First-principles data

Q: What does WC give for rhombohedral CsYSTe (R3m)?
A: The formation energy is -1.64 eV per atom.

Q: What does HSE give for BaCoNiP2 (I-4m2)?
A: The formation energy is -0.79 eV per atom.

Q: What does GGA-PBEsol give for Ti3WZn2 (P4/mmm)?
A: The formation energy is -0.17 eV per atom.

Q: What does r²SCAN give for MgHfZrAg (P4mm)?
A: The formation energy is -0.11 eV per atom.

Q: What does HSE give for Hg5S2Se3 (R3m)?
A: The formation energy is -0.28 eV per atom.

Task: estimate the rVV10 result for rhombohedral BiIn$_3$S$_2$Te$_4$ (R3m).
Answer: formation energy -0.29 eV per atom

Task: estimate the MACE-MPA-0 (machine-learned potential) result for monoclinic NaZn$_2$AlSe$_3$S (Cm).
Answer: formation energy -0.87 eV per atom

Q: What does HSE give for InGa2Bi3 (I-4m2) (remark: doubtful: it includes the strain energy of another functional's geometry)?
A: The formation energy is -0.04 eV per atom.

Task: estimate the r²SCAN result for KRb3Mg4Bi4 (I4mm).
Answer: formation energy -0.62 eV per atom

Task: estimate the LDA result for GaAlO3 (R-3).
Answer: formation energy -2.84 eV per atom

Task: estimate the SG4 result for Al2Ga2N2PAs (Fmm2).
Answer: formation energy -0.37 eV per atom

Task: estimate the MACE-MPA-0 (machine-learned potential) result for Sn2TiO4 (P-3m1).
Answer: formation energy -1.94 eV per atom

Q: What does LDA give for Ca2HgPb (Fm-3m)?
A: The formation energy is -0.74 eV per atom.

Q: What does rVV10 give for VPd7 (I4/mmm) (remark: doubtful: it includes the strain energy of another functional's geometry)?
A: The formation energy is -0.13 eV per atom.

Q: What does LDA give for rhombohedral Mg$_3$HgSe$_2$Te$_2$ (R3m)?
A: The formation energy is -0.79 eV per atom.

Task: estimate the LDA result for trigonal KPdO$_6$Br (P312).
Answer: formation energy -0.63 eV per atom

Task: estimate the PET-OMat-S (machine-learned potential) result for RuIr2 (P-3m1).
Answer: formation energy -0.02 eV per atom

Task: estimate the r²SCAN result for Ba2AuAs (Fm-3m).
Answer: formation energy -1.14 eV per atom

Task: estimate the SCAN result for rhombohedral BiAlSb$_2$S$_6$ (R3m) (remark: doubtful: it includes the strain energy of another functional's geometry).
Answer: formation energy -0.44 eV per atom

Task: estimate the HSE result for cubic ZrAuPdAl (F$\bar{4}$3m) (remark: doubtful: it includes the strain energy of another functional's geometry).
Answer: formation energy -0.79 eV per atom

Task: estimate the HSE result for triclinic Ag$_2$LiAsTeSe$_3$ (P1).
Answer: formation energy -0.34 eV per atom

Q: What does r²SCAN+D3(BJ)-ATM give for monoclinic CaAu$_2$SiSTe$_3$ (Cm)?
A: The formation energy is -0.54 eV per atom.

Q: What does optB88-vdW give for tetragonal CaCo$_2$Ge$_2$ (I4/mmm) (remark: doubtful: it includes the strain energy of another functional's geometry)?
A: The formation energy is -0.47 eV per atom.

Task: estimate the GGA-PBEsol result for monoclinic Cd$_3$Hg$_2$Se$_3$Te$_2$ (Cm).
Answer: formation energy -0.36 eV per atom

Q: What does TPSS give for orthorhombic Ga$_3$AlAsBi$_3$ (Pmm2)?
A: The formation energy is -0.01 eV per atom.

Task: estimate the rVV10 result for rhombohedral Sn$_3$SSe$_5$ (R3).
Answer: formation energy -0.33 eV per atom

Q: What does HSE give for hexagonal MoRhP (P$\bar{6}$2m) (remark: doubtful: it includes the strain energy of another functional's geometry)?
A: The formation energy is -0.75 eV per atom.

Task: estimate the PET-MAD-S 1.6+D3(BJ) (machine-learned potential) result for rhombohedral BSiPN$_4$ (R3).
Answer: formation energy -1.01 eV per atom

Task: estimate the SG4 result for tetragonal Li$_2$BeSiTe$_4$ (I$\bar{4}$) (remark: doubtful: it includes the strain energy of another functional's geometry).
Answer: formation energy -0.43 eV per atom

Q: What does BEEF-vdW give for trigonal HfZrMoTe$_6$ (P3m1)?
A: The formation energy is -0.53 eV per atom.

Task: estimate the LAK result for Ti2Cu2Si2AsP (P4mm).
Answer: formation energy -0.47 eV per atom

Q: What does r²SCAN+SOC give for orthorhombic W$_5$Au (Cmmm)?
A: The formation energy is 0.30 eV per atom.